Calculated properties

compound, symmetry, method, calculated electronic band gap [eV]
Ba5Nb2O9, I4/mmm, HSE06, 0.00
LuMgF5, P21/c, PBE0, 10.02